| Formula | Symmetry | Method | Remark | Formation energy referenced to the P4/mbm phases of TaMo2B2 and TaMo2C2 [meV per atom] |
|---|---|---|---|---|
| orthorhombic Ta2Mo4B3C | No. 38 | r2SCAN meta-GGA | doubtful: the cell and its end members may not have kept one structure | 42.21 |